Simulation summary

Calculations on Ir2BiO6 (P-31m) with r2SCAN+rVV10 (remark: not the ground state) yield a computed band gap of 0.00 eV. With r2SCAN+rVV10, we obtain for SnPb₂S₂Se (P3̄m1) a computed band gap of 0.21 eV.